compound; symmetry; case; theory; uniaxial stress, positive in tension [GPa]
tetragonal BaSrBi₆; P4/mmm, no. 123; -2% uniaxial strain along [100]; PBEsol; -0.490
monoclinic CsK₃Hg₄Sb₄; P2/m, no. 10; +4.5% uniaxial strain along [100], other dimensions held; PBE; 2.200